Within r2SCAN, Al1 Li1 N4 P1 Y1 [I-4] is found to have a net magnetic moment μ of 0.00 μB per atom. Ba2 O7 Ra2 [P4/nmm] was studied in r2SCAN+rVV10, where its net magnetic moment μ equals 0.00 μB per atom. Within r2SCAN, Y6Al2O [Fm-3m] is found to have a net magnetic moment μ of 0.00 μB per atom. calcium cadmium fluoride (CaCdF4) [P-3m1] was studied in r2SCAN, where its net magnetic moment μ equals 0.00 μB per atom. Within r2SCAN+rVV10, As1 Sb2 Sr5 [Pnma] (remark: the magnetic order is undecided) is found to have a net magnetic moment μ of 0.12 μB per atom. Within r2SCAN+rVV10, Ir2 S1 Sn1 Te2 [P21] is found to have a net magnetic moment μ of 0.00 μB per atom. Within HSE06, As1 O4 Ta1 [Pna21] is found to have a net magnetic moment μ of 0.00 μB per atom. Ge2 Ni1 O6 [P42/mnm] was studied in r2SCAN+rVV10, where its net magnetic moment μ equals 0.00 μB per atom. Within r2SCANh, indium gallium antimonide (InGa2Sb3) [Cmc21] is found to have a net magnetic moment μ of 0.00 μB per atom. Within r2SCAN, mercury beryllium telluride (HgBe3Te4) [P63mc] is found to have a net magnetic moment μ of 0.00 μB per atom. intermetallic Hf3Os2GaBi [I4/mmm] was studied in r2SCAN, where its net magnetic moment μ equals 0.00 μB per atom. C1 S2 Sn1 V2 [P-3m1] was studied in PBEsol, where its net magnetic moment μ equals 0.00 μB per atom.